{"compound": "manganese cobalt germanide (MnCo4Ge6)", "space_group": "No. 121", "system": "(0 0 1) surface plane, 4.3 Å thick", "method": "r2SCAN", "net moment [μB/atom]": 0.63}
{"compound": "hafnium molybdenum silicide (Hf2Mo3Si)", "space_group": "No. 194", "system": "V(Mo)[0] center, 36-atom supercell", "method": "PBEsol", "density of states within about 0.4 eV of the Fermi level [states/eV per atom]": 0.751}
{"compound": "HfTi3Ir2Al16 intermetallic", "space_group": "No. 107", "method": "PBEsol+D3(BJ)-ATM", "volume [Å³/atom]": 15.6}
{"compound": "KRuTeO6", "space_group": "No. 149", "system": "K(i)[0] center, 27-atom supercell", "method": "r2SCAN", "remark": "not the ground state", "net spin moment of the cell [μB]": 8, "largest spin moment on one atom [μB]": 1.673}